crystal  theory  remark  result
Im-3m Nb(110) on Fm-3m CaO(100), fit 2  r²SCAN+rVV10  this method failed a lab check: work of separation  work of separation 1.11 J/m²
cubic CuBr(110)/cubic SiGe(110)  r²SCAN+rVV10  -  work of separation 1.17 J/m²; shortest distance across 2.20 Å; interface dipole -0.0301 eV